DFT results

According to r2SCAN, the 197Au Mössbauer effect in MgRhAu2 (P4/mmm) has a ΔEQ(Au) of 1.65 mm/s, a zz component of the Au electric-field-gradient tensor in its principal axis system of 15.2 ×10²¹ V/m² and an Au quadrupolar asymmetry parameter ηQ of 0.36.
According to r2SCAN, the 193Ir Mössbauer effect in SrIrF6·2H2O (P21/c) has a ΔEQ(Ir) of -6.63 mm/s, a zz component of the Ir electric-field-gradient tensor in its principal axis system of -43.0 ×10²¹ V/m² and an Ir quadrupolar asymmetry parameter ηQ of 0.05.
At the r2SCAN level, the 193Ir Mössbauer effect in Ca2Rh3IrGa4 (P-4m2) shows a ΔEQ(Ir) of 4.01 mm/s, a zz component of the Ir electric-field-gradient tensor in its principal axis system of 26.0 ×10²¹ V/m² and an Ir quadrupolar asymmetry parameter ηQ of 0.00.
At the r2SCAN level, the 197Au Mössbauer effect in CuAuAl2Se4 (I-42m) shows a ΔEQ(Au) of -0.58 mm/s, a zz component of the Au electric-field-gradient tensor in its principal axis system of -5.51 ×10²¹ V/m² and an Au quadrupolar asymmetry parameter ηQ of 0.00.
According to r2SCAN, the 193Ir Mössbauer spectrum of HoIr2Si2 (I4/mmm) has a ΔEQ(Ir) of -0.39 mm/s, a zz component of the Ir electric-field-gradient tensor in its principal axis system of -2.54 ×10²¹ V/m² and an Ir quadrupolar asymmetry parameter ηQ of 0.00.
At the r2SCAN level, the 197Au Mössbauer effect in Ca4Pd3Au (P4/mmm) shows a ΔEQ(Au) of -0.02 mm/s, a zz component of the Au electric-field-gradient tensor in its principal axis system of -0.23 ×10²¹ V/m² and an Au quadrupolar asymmetry parameter ηQ of 0.00.
According to r2SCAN, the 197Au Mössbauer spectrum of ScPt2Au (I4/mmm) has a ΔEQ(Au) of -2.60 mm/s, a zz component of the Au electric-field-gradient tensor in its principal axis system of -24.5 ×10²¹ V/m² and an Au quadrupolar asymmetry parameter ηQ of 0.00.
According to r2SCAN, the 197Au Mössbauer effect in TaAuZn2 (P4/mmm) has a ΔEQ(Au) of 0.80 mm/s, a zz component of the Au electric-field-gradient tensor in its principal axis system of 7.58 ×10²¹ V/m² and an Au quadrupolar asymmetry parameter ηQ of 0.00.
According to r2SCAN, the 197Au Mössbauer effect in LaNiAuSi2 (I-4m2) has a ΔEQ(Au) of -0.41 mm/s, a zz component of the Au electric-field-gradient tensor in its principal axis system of -3.87 ×10²¹ V/m² and an Au quadrupolar asymmetry parameter ηQ of 0.00.
According to r2SCAN, the 193Ir Mössbauer spectrum of La3RhIr2Sn3 (P-62m) has a ΔEQ(Ir) of 5.79 mm/s, a zz component of the Ir electric-field-gradient tensor in its principal axis system of 37.6 ×10²¹ V/m² and an Ir quadrupolar asymmetry parameter ηQ of 0.00.
At the r²SCAN+rVV10 level, the 197Au Mössbauer effect in AgAuC4S4O12F12 (C2/c) shows a ΔEQ(Au) of -1.35 mm/s, a zz component of the Au electric-field-gradient tensor in its principal axis system of -12.3 ×10²¹ V/m² and an Au quadrupolar asymmetry parameter ηQ of 0.48.
According to r2SCAN, the 193Ir Mössbauer effect in Y6IrSi2 (P-62m) has a ΔEQ(Ir) of 2.11 mm/s, a zz component of the Ir electric-field-gradient tensor in its principal axis system of 13.7 ×10²¹ V/m² and an Ir quadrupolar asymmetry parameter ηQ of 0.00.